First-principles data

[r2SCAN ΔSCF on r2SCAN+rVV10 geometries] bare Si₀.₅Ge₀.₅(100) in the p(2×2) buckled-dimer reconstruction, surface Ge atom (bonded to Si and Ge, and to F and N of the adsorbate; 0.4 Å below the adsorbate-free surface's top heavy atom) beside reacted NF3 (split into FN (on Ge and Si), F (on Si) and F (on Ge)), surface coverage 0.82 nm⁻² (remark: one random arrangement of the alloy; a 3p hole stands in for the 3d one; other products may be lower): core-level Ge 3d5/2 binding energy (from the vacuum level of the adsorbate-free surface, calibrated to one measured line) = 35.21 eV, core-level Ge 3d5/2 binding-energy shift (relative to the substrate's own line) = 1.29 eV, initial-state part of the Ge 3d5/2 shift (relative to the substrate's own line) = 0.80 eV, final-state (screening) part of the Ge 3d5/2 shift (relative to the substrate's own line) = 0.49 eV
[HSE06 ΔSCF on r2SCAN+rVV10 geometries] bare (010) face of beta-Ga₂O₃, Ge atom (in GeH3; bonded to 3 H, and to O of the surface) of reacted GeH4 (split into GeH3 (on O) and H (on Ga)), surface coverage 0.73 nm⁻² (remark: its lab check passed, but had no case like this; the surface is metastable, as it has a lower form; a 3p hole stands in for the 3d one; other products may be lower): core-level Ge 3d5/2 binding energy (from the vacuum level of the adsorbate-free surface, calibrated to one measured line) = 37.05 eV
[HSE06 ΔSCF on r2SCAN+rVV10 geometries] Ge(100)-p(2×2) (clean, buckled dimers), surface Ge atom (bonded to 3 Ge, and to In of the adsorbate; 0.2 Å below the adsorbate-free surface's top heavy atom; one of 2 alike) beside the adsorbed product of the step InMe3 → InMe2* + Me*, surface coverage 0.78 nm⁻² (remark: its lab check passed, but had no case like this; a 3p hole stands in for the 3d one; the product may have lower forms): core-level Ge 3d5/2 binding energy (from the vacuum level of the adsorbate-free surface, calibrated to one measured line) = 33.32 eV, core-level Ge 3d5/2 binding-energy shift (relative to the substrate's own line) = -0.50 eV
[PBEsol ΔSCF on r2SCAN+rVV10 geometries] clean Cu(111), Ge atom (bonded to 4 O, and to Cu of the surface) of intact adsorbed Ge(OMe)4, surface coverage 1.14 nm⁻² (remark: its lab check passed, but had no case like this; a 3p hole stands in for the 3d one; at best metastable, as a reacted form is lower): core-level Ge 3d5/2 binding energy (from the Fermi level, calibrated to one measured line) = 29.70 eV